First-principles data

[transition-state theory on ωB97M-V//r2SCAN+rVV10] amorphous Ta2O5 surface with an OH density of 4.7 nm⁻², reaction O-H* + MoO2Cl2 → O-MoO2Cl* + HCl at a full inhibitor layer of trimethoxy(propyl)silane (bound by Si(nPr)(OMe)3 + H* → SiC5H13O2* + CH4O; 1.6 per nm²), 1.27 nm² cell, gas at 10 Pa (remark: not checked against measurements; one patch of a glass that a learned potential made; the slab has a lower form; with estimated vibrations): Arrhenius activation energy at 400 °C, relative to the adsorbed state = 0.68 eV, base-10 logarithm of the unimolecular rate constant from the adsorbed state in s⁻¹ at 400 °C = 8.1, decadic logarithm of the reverse reaction rate constant, k in s⁻¹, at 400 °C = 10.0, log10 of the reactive sticking probability at 400 °C = -3.0
[HSE06 ΔSCF on r2SCAN+rVV10 geometries] amorphous SiO2 with 4.1 Si-CH3 groups/nm², C atom (in C4F5; bonded to 2 F and C, and to C of the surface) of reacted hexafluorobutadiene (split into C5H3F5 (with CH3 from the slab, with no bond to the surface) and F (on Si)), coverage 0.69 per nm² (remark: not checked against measurements; one small patch, and a learned potential made the glass; other products may be lower): C 1s core-electron binding energy shift (ΔCEBE) relative to C bound to 2 F and C in an isolated C4F6 molecule = -0.35 eV
[PBEsol ΔSCF on r2SCAN geometries] monoclinic IGZO (P2/m, No. 10), interstitial gallium (Ga_i), Ga and Zn ordered in rows, charge +3, atom: Zn with 5 O at 1.89 to 2.28 Å, 2 Ga at 2.61 to 2.62 Å and 3 In at 2.70 to 2.75 Å, part of the defect (remark: such values missed their lab check, which had only other elements; metastable, as the same atoms form a lower defect): Zn 2p core-level shift relative to the perfect crystal = 1.87 eV
[ωB97M-V//ωB97X-D3(BJ)] gas-phase dissociation Ru(acac)2 → Ru(acac) + acac, acac: acetylacetonato (remark: not checked against measurements; a ground state's spin is unsure): D_0 = 4.42 eV
[HISS] monoclinic zirconia, chromium-on-zirconium substitution (Cr_Zr), net spin 3 μB at charge -1 and 4 μB at charge -2 (remark: the host also self-traps holes; such values missed their lab check): vertical transition energy for radiative hole capture, initial charge state -2 = 2.61 eV
[r²SCAN] orthorhombic hafnium monosilicide (Pnma, No. 62), hafnium monovacancy (V_Hf) (remark: this method missed its lab check on diffusion in compounds): effective energy of formation of the defect at 300 °C, stoichiometric crystal = 2.26 eV
[PBE0-D3(BJ)//ωB97X-D3(BJ)] the gas-phase dissociative electron attachment e⁻ + W(PF3)3 → W(PF3)2⁻ + PF3 (remark: not checked against measurements): thermochemical reaction threshold ΔE(0 K) = 0.92 eV
[r2SCAN with HSE06 band edges] CaF2 (Fm-3m), Ge on Ca's site (remark: a charge may not be stable; the host's gap may be too narrow): trap level E_t − E_v (0/-) = 7.99 eV, trap depth E_c − E_t (0/-) = 1.46 eV, trap level E_t − E_v (-/2-) = 8.15 eV, trap depth E_c − E_t (-/2-) = 1.29 eV